Calculated properties

## Tm$_{2}$TeO$_{6}$ [R$\bar{3}$], no spin
r2SCAN+rVV10 results
volume: 16 Å³/atom